iron boride (Fe5B2) [Cmmm], (100) surface plane, slab thickness = 5.8 Å | r2SCAN meta-GGA | magnetic moment 1.88 μB per atom
Zr8Cr3Pt intermetallic [C222] | r2SCAN meta-GGA | magnetic moment 0.38 μB per atom
GaAl3Mn3YO12 [R-3] | HSE06 hybrid DFT (remark: not the ground state) | magnetic moment 0.60 μB per atom
cobalt gallium germanide (Co6Ga5Ge) [Cmmm], (010) surface plane, slab thickness = 18.1 Å | r2SCAN meta-GGA | magnetic moment 0.29 μB per atom
MnFe4 intermetallic [R-3m] | optPBE-vdW | magnetic moment 1.83 μB per atom
Co3Cu intermetallic [Pmmn] | r2SCAN meta-GGA | magnetic moment 1.40 μB per atom
Sc2Co3Ga [P63/mmc], (10-10) surface, 12.9 Å film | r2SCAN meta-GGA | magnetic moment 0.65 μB per atom
NaGdSe2 [R-3m], (11-20) surface, 6.2 Å film | HSEsol | magnetic moment 1.75 μB per atom